Computed values

diamond cubic silicon, (Zn_{Si} + V_{Si}) complex, charge -2, spin 1, about C3v symmetry, nucleus: Si with 4 Si at 2.35 to 2.37 Å, 2.37 Å from the atom with the most spin, mean of 6 alike by DD-PBE0 on HSE06 geometries (remark: rough, as it's sensitive to the k-mesh; the isotropic part lacks core polarization) → ²⁹Si Fermi contact term -7.13 MHz, anisotropic ²⁹Si hyperfine constant b (A∥ = a + 2b) -2.04 MHz
ruthenium aluminide in Pm3̄m, free-standing 1.05 nm thick (110) film, 5 atomic planes, ordered array of 7.9 F adatoms per nm² on the upper surface by RPBE on rescaled r2SCAN geometries (remark: functionals differ widely on its moments) → DOS(E_F) normalised by the number of atoms in the conductor 1.09 states/(eV atom)
one extra H2O molecule (intact or dissociated into two OH groups) in low-density a-InGaZnO₄ (4.75 g/cm³), mean across sites adjacent to voids by HISS (remark: a learned potential made the glass; not checked against measurements, and a related check on crystals missed) → E(2 OH) − E(intact molecule) -0.52 eV
an O vacancy in a stack of amorphous SiO2 between Ru(0001) electrodes with 1.1 more O per nm², 6.0 Å from the electrode's outer plane at interface 1, in the amorphous SiO2, at a site bonded to 2 Si, 10.5×10¹³ per cm² by hybrid DFT (HSE06) (remark: one site in one model; run without spin; not checked against measurements) → ΔE_f at the gate-electrode Fermi level, O₂ molecules as reference 5.03 eV, O scavenging energy, site to electrode interstitial (negative if favorable) 6.20 eV, ΔE_seg of O from this site to the nearer interface (negative = favourable) 1.89 eV
solid Al(C4H11N)(Me)Cl2 (C4H11N has SMILES CC(C)(C)N), molecular crystal, space group P212121, 4 formula units per primitive cell by r2SCAN-D4//rev-vdW-DF2 (remark: the same calculation in rev-vdW-DF2 missed its lab check on differences between like compounds; melting and decomposition are ignored; this method overstates metal-organics' vapor pressures, on average over tenfold) → log10 vapour pressure (Pa) at 25 °C -1.7, log10 vapour pressure (Pa) at 100 °C 1.9, log10 vapour pressure (Pa) at 150 °C 3.5, log10 vapour pressure (Pa) at 200 °C 4.8, sublimation temperature at 1 Torr vapor pressure 380 K
InGaZnO₄:Ti (R3m, 11.1% substitution on the In site, [Ti] = 1.4×10²¹ cm⁻³), periodically doped crystal, Ga and Zn segregated by layer, neutral dopants, cell held at the pristine r2SCAN size and shape, no spin-orbit interaction by DFT (r2SCAN) (remark: the same calculation in HSE06 missed its lab check; its carriers are neither clearly free nor bound) → calculated ΔE_g on doping (host-like band edges) 0.081 eV
monoanion [CoCl₃(H₂O)₃]⁻ in water solution, distorted octahedral, quartet by B3LYP-D4/C-PCM with no outer waters → harmonic frequency of the highest-energy normal mode 3795 cm^-1
reactant complex (RC) for NbF₅ + (CH₃)₂NNH₂ → Nb(CH₃N(CH₃)NH)F₄ + HF (protolysis, gas phase), singlet spin state by r2SCAN-D4//ωB97X-D3(BJ) (remark: not checked against measurements) → enthalpy relative to the separated reactants at 298 K -125.1 kJ mol⁻¹
clean (110) facet of W, reaction Si2Cl6 → Si2Cl5* + Cl* at a full inhibitor layer of butanethiol (bound by BuSH → C4H9* + S* + ½ H2; 2.7 per nm²), lateral cell area 1.48 nm², under 10 Pa of gas by transition-state theory on optB88-vdW//r2SCAN+rVV10 (remark: not checked against measurements; an unconfirmed saddle; with estimated vibrations) → activation energy of the reaction from the adsorbed state, from the local Arrhenius slope at 400 °C 0.88 eV, log10 of the rate constant from the adsorbed state in s⁻¹ at 400 °C 5.9, log10(k_rev/s⁻¹) at 400 °C 8.6, log10 of the gross forward rate per site in s⁻¹ at 400 °C, not corrected for the reverse reaction -1.6
interstitial Mg in 42% H a-SiC:H, Fermi energy at midgap by DFT (r2SCAN) (remark: not checked against measurements; the glass is a bond-switching model; no lower charge was tried) → stable charge state q 0.00 e
OH substituting for Se in freestanding monolayer 2H-MoSe₂ by rev-vdW-DF2 → equilibrium charge state at midgap 1 e
gas-phase formation of SiHCl₂OCH₃ and H₂ from SiH₂Cl₂ and CH₃OH by protonolysis by ωB97M-V//ωB97X-D3(BJ) (remark: this method missed its lab check on activation energies) → activation enthalpy at 298 K relative to the separated reactants on the singlet surface 107.7 kJ mol⁻¹